Hg₅SeTe₄ (Imm2) (at the lattice parameters of Cd₅SeTe₄) was studied in r2SCAN, where its mean nearest-neighbour distance equals 2.762 angstrom and its average distance from the Hg site to its 4 nearest neighbors equals 2.804 angstrom.